[DFT (r2SCAN)] Bi2OsSc6 (space group P-62m, hexagonal): mass per unit volume = 6.95 g cm⁻³, decomposition energy (negative if stable) = -23 meV per atom, E_coh = 4.70 eV/atom, Fermi-level density of states = 0.81 per eV per atom
[DFT (r2SCAN)] monoclinic double perovskite NbScSr2O6: magnetization M = 0.00 μB/atom
[hybrid DFT (HSE06)] RbPSe3 (space group P3_121, trigonal): calculated direct gap Eg^dir = 1.92 eV
[r2SCAN, with independent particles] Bi2RuHf6 (space group P-62m, hexagonal), gap: HSE06: thickness for OD 3 at 193 nm = 45 nm, film RI at 193 nm = 1.75, imaginary refractive index k of the film at 193 nm = 2.35
[r2SCAN+rVV10] ZnMg2Se2S (space group Cmc2_1, orthorhombic): magnetization M = 0.00 μB/atom
[r2SCAN+rVV10, from the optical spectrum] LiY3Te4 (space group I4/mmm): Drude plasma energy ħω_p = 3.85 eV
[r2SCAN, from the optical spectrum] ReLaN3 (space group R-3c, rhombohedral): Drude plasma energy ħω_p = 5.33 eV
[Boltzmann equation in r2SCAN] Ta4Ba5O15 (space group P-3m1, trigonal): wave-like tunneling fraction of the lattice thermal conductivity at room temperature from the Boltzmann transport equation with r2SCAN = 13.41 %, max/min LTC anisotropy at room temperature (DFT-r2SCAN + BTE) = 1.61, smallest principal value of the lattice thermal conductivity tensor at room temperature from the Boltzmann transport equation with r²SCAN = 2.41 W m⁻¹ K⁻¹, r2SCAN Boltzmann-equation mean phonon linewidth relative to frequency at room temperature = 1.94 %, average lattice thermal conductivity at room temperature (r2SCAN) = 3.38 W m⁻¹ K⁻¹
[DFT (r2SCAN)] Al6Fe5(100) slab (space group Immm, orthorhombic): surface energy σ = 1.69 J/m²
[r2SCAN+rVV10] GaPr4Ge3 (space group Pmm2, orthorhombic): E_form = -0.92 eV/atom
[phonons alone in PBEsol, at 300 K] Rh6MgGeAs3 (space group P-6m2, hexagonal): electron MFP at room temperature = 3.8 nm
[DFT (r2SCAN)] MgBaTe2 (space group Pnma, orthorhombic): K0 = 27 GPa
[r2SCAN with independent particles and HSE06's gap, at 420 nm] cadmium orthosilicate (Cd2SiO4) (space group Pnma, orthorhombic), gap: HSE06, wavelength: 420, thickness: 500: n at 420 nm (for ħω < direct Eg) = 1.772, birefringence at 420 nm (if below the direct band gap) = 0.037
[DFT (r2SCAN)] dolomite-type SrSnB2O6(01-12) slab (space group R-3, rhombohedral): surface energy σ = 0.88 J/m²
[DFT (r2SCAN)] AlBaGe (space group P-6m2, hexagonal): mass per unit volume = 4.61 g cm⁻³, decomposition energy (negative if stable) = -23 meV per atom, E_coh = 3.74 eV/atom, Fermi-level density of states = 0.46 per eV per atom
[DFT (r2SCAN)] AlGaAg2O4 (space group P-3m1, trigonal): mass per unit volume = 6.80 g cm⁻³, decomposition energy (negative if stable) = 8 meV per atom, E_coh = 4.74 eV/atom
[r2SCAN+U] Ga2BeO4 (space group Pnma, orthorhombic): atomic volume = 9.0 Å³/atom
[DFT (r2SCAN)] BeZnO2 (space group I-42d, tetragonal): atomic volume = 9.0 Å³/atom
[r2SCAN+rVV10, harmonic] HgAg2GeTeS3 (space group P1, triclinic), element: Ge: single-axis r.m.s. atomic displacement √⟨u²⟩ of Ge at T = 298 K (r2SCAN with van der Waals correction) = 0.1155 Å
[strained cells' levels (r2SCAN, without spin-orbit coupling)] α-cesium monoantimonide: hole deformation potential = 0.9 eV
[DFT (r2SCAN)] YKO2 (space group R-3m, rhombohedral): maximum zone-center phonon frequency without the nonanalytic correction = 480 cm^-1, frequency of the most intense Raman mode in the 120–400 cm⁻¹ range = 354 cm^-1, dS/dΩ of the strongest Raman line within 120–400 cm⁻¹ = 62.9 10⁻⁹ per cm and steradian, area of the dominant Raman band in the 120–400 cm⁻¹ window normalised to the whole-spectrum area = 87 %, total Raman efficiency S_tot in the 120–400 cm⁻¹ window without LO lines = 62.9 10⁻⁹ per cm and steradian
[full matrix elements in PBEsol, on HSE06's bands] TiCu2Ag2S4 (space group I-42m, tetragonal) (remark: not converged): hole mobility calculated with full matrix elements = 51 cm²/Vs
[DFT (r2SCAN)] Cu2SiS3(010) slab (space group Cmc2_1, orthorhombic): surface energy σ = 0.40 J/m²
[r2SCAN, averaged at 300 K, over all directions] Mg5(PO4)3F (space group P63/m): average hole effective mass = 4.82 m0